First-principles data

Compound & Space group & Case & Theory & Result \\
\hline
Sb₂STe₂ & - & 2D slab, in-plane ε_xx = ε_yy = +2.25% & LAK & energy difference ΔE with respect to the unstrained lattice 7.527 meV per atom; average in-plane stress σ_2D (+ tensile, − compressive) 1.677 N/m \\
CdZn₅O₆ (cadmium zinc oxide) & Cm, No. 8 & uniaxial strain ε = -2% along [100] & PET-OMAD-S (machine-learned potential) & energy difference ΔE with respect to the unstrained lattice 1.547 meV per atom; uniaxial tensile stress (negative in compression) -1.935 GPa \\
rhombohedral AlF₃ & - & +1% equibiaxial strain in (0001) & PET-OMat-S (machine-learned potential) & energy difference ΔE with respect to the unstrained lattice 0.452 meV per atom; mean in-plane stress σ_∥ (positive = tensile) 0.575 GPa \\
SiO₂ & P3₁21, No. 152 & +1.2% equibiaxial strain in (0001) & PBE+D3 & energy difference ΔE with respect to the unstrained lattice 1.073 meV per atom; mean in-plane stress σ_∥ (positive = tensile) 1.110 GPa \\